First-principles data

According to rVV10+SOC, a two-dimensional (2D) nanosheet of tetragonal UNI [P4/nmm] (2 layers) (remark: doubtful) has a work function of 4.36 eV.

According to HSE06, the (110) surface of MgAg2Cu [Fm-3m] (11.1 Å film) has a work function of 4.22 eV.

At the HSE06 level, monoclinic OsBiSe(001) surface [P21/c] (12.0 Å film) (remark: doubtful) shows a work function of 4.61 eV.

According to HSE06, tetragonal MgIr8(100) surface [I4/mmm] (8.2 Å film) has a work function of 4.61 eV.

At the HSE12s level, the (10-10) surface of Hf3RhCo2Al3 [P-62m] (5.9 Å film) shows a work function of 3.57 eV.

At the PBEsol level, tetragonal Zr2N(001) surface [I41/amd] (7.1 Å film) shows a work function of 3.28 eV.

According to HSE06, tetragonal CoNi4(101) surface [I4/m] (8.8 Å film) has a work function of 4.08 eV.

In experiments on Nb3B4 (Immm), the work function is 3.88 eV (extrapolated to 0 K from linear high-temperature dependence). According to HSE06, orthorhombic Nb3B4(010) surface [Immm] (8.2 Å film) has a work function of 4.43 eV.

According to LDA, monoclinic FeCo4Ni8(110) surface [C2/m] (9.5 Å film) has a work function of 4.57 eV.

According to AM05, Br substituting for Se in a sheet of Ga4TeSeS2 (1 in 4) (remark: doubtful) has a work function of 3.45 eV.

At the r2SCAN-L level, orthorhombic CaPtSi(010) surface [Pnma] (8.7 Å film) shows a work function of 3.38 eV.

According to HSE06, hexagonal NbCrGaC(11-20) surface [P63mc] (6.0 Å film) has a work function of 3.52 eV.

At the r2SCAN level, orthorhombic Zr6Ru5Pd(001) surface [Immm] (20.7 Å film) shows a work function of 4.12 eV.

According to r2SCAN, tetragonal BaMgAu(101) surface [P4/nmm] (4.0 Å film) has a work function of 3.05 eV.

At the LDA level, tetragonal IrCoPtAl(110) surface [P4mm] (5.9 Å film) shows a work function of 5.04 eV.

According to HSE06, orthorhombic PdAu2Al6(001) surface [Immm] (19.0 Å film) has a work function of 4.61 eV.

At the r2SCAN level, the (010) surface of Sc4NS [C2/m] (10.0 Å film) shows a work function of 3.09 eV.

At the r2SCAN level, hexagonal Sr3MnN3(0001) surface [P63/m] (5.2 Å film) shows a work function of 2.56 eV.

At the r2SCAN+SOC level, the (10-10) surface of Ca2Pd6As3 [P-62m] (6.3 Å film) shows a work function of 3.79 eV.

According to HSE06, monoclinic Ti3Pd7(100) surface [C2/m] (20.6 Å film) has a work function of 3.48 eV.

At the LDA level, the (100) surface of BaCo2Si2 [I4/mmm] (7.8 Å film) shows a work function of 2.54 eV.

According to HSE06, a (001)-oriented film of HfTaSi (about 7 Å thick (on the ordered crystal's own axes), with Nb for the outermost Hf) has a work function of 3.77 eV.

At the r2SCAN level, a two-dimensional (2D) nanosheet of rhombohedral AgSb2Te4 [R-3m] (2 layers) shows a work function of 4.89 eV.

At the HISS level, orthorhombic Hf2CuSi4(001) surface [Cmcm] (3.6 Å film) shows a work function of 4.50 eV.